Crystal & Symmetry & Method & Result \\
\hline
C$_{12}$H$_{9}$Cl$_{4}$N$_{2}$O$_{2}$ & P$\bar{1}$ & r2SCAN+rVV10 & nearest neighbours (H–N) 1.02 Å; nearest neighbours (C–H) 1.08 Å; nearest neighbours (C–O) 1.24 Å; nearest neighbours (C–N) 1.34 Å; nearest neighbours (C–C) 1.37 Å; nearest neighbours (C–Cl) 1.71 Å \\
RaTiSi$_{3}$O$_{9}$ & P$\bar{6}$c2 & DFT-r2SCAN & nearest neighbours (Si–O) 1.61 Å; nearest neighbours (Ti–O) 1.95 Å; nearest neighbours (Ra–O) 2.83 Å \\
CaY$_{2}$Si$_{2}$ & P4/mbm & DFT-r2SCAN & nearest neighbours (Si–Si) 2.41 Å; nearest neighbours (Ca–Si) 3.03 Å; nearest neighbours (Y–Si) 3.09 Å \\
KNa(BH4)2 & R-3m & DFT-r2SCAN & nearest neighbours (B–H) 1.22 Å; nearest neighbours (Na–H) 2.40 Å; nearest neighbours (K–H) 2.75 Å \\
cubic Cs$_{3}$Sb & Fm$\bar{3}$m & r2SCAN+rVV10 & nearest neighbours (Cs–Cs) 3.93 Å; nearest neighbours (Cs–Sb) 3.93 Å \\
ordered W$_{5}$Ge$_{0.5}$Si$_{2.5}$ & I422 & DFT-r2SCAN & nearest neighbours (Ge–Si) 2.48 Å; nearest neighbours (W–W) 2.48 Å; nearest neighbours (W–Si) 2.54 Å \\
BaHfZnAs$_{3}$ & P2$_{1}$/m & r2SCAN+rVV10 & nearest neighbours (Zn–As) 2.46 Å; nearest neighbours (Hf–As) 2.68 Å; nearest neighbours (Ba–As) 3.24 Å \\
CdSb$_{2}$F$_{8}$ & C2/m & r2SCAN+rVV10 & nearest neighbours (Sb–F) 1.97 Å; nearest neighbours (Cd–F) 2.21 Å \\
Dy$_{2}$CdGe$_{4}$O$_{12}$ & P$\bar{1}$ & DFT-r2SCAN & nearest neighbours (Ge–O) 1.72 Å; nearest neighbours (Cd–O) 2.20 Å; nearest neighbours (Dy–O) 2.25 Å \\
Ba7ZnBi2O2 & I4/mmm & r2SCAN+rVV10 & nearest neighbours (Ba–O) 2.69 Å; nearest neighbours (Ba–Bi) 3.55 Å; nearest neighbours (Ba–Zn) 3.80 Å \\
NiCu$_{5}$Al$_{2}$ & Pbam & DFT-r2SCAN & nearest neighbours (Ni–Al) 2.48 Å; nearest neighbours (Cu–Al) 2.52 Å; nearest neighbours (Cu–Cu) 2.54 Å \\
ZrTiGe$_{2}$Sb$_{2}$ & P4mm & DFT-r2SCAN & nearest neighbours (Ge–Ge) 2.66 Å; nearest neighbours (Ti–Ge) 2.76 Å; nearest neighbours (Ti–Sb) 2.88 Å; nearest neighbours (Zr–Ge) 2.88 Å; nearest neighbours (Zr–Sb) 2.95 Å \\